{"formula": "zinc blende BP", "case": "(110) surface, 11.3 Å film", "xc": "SCAN", "ionisation energy [eV]": 5.8}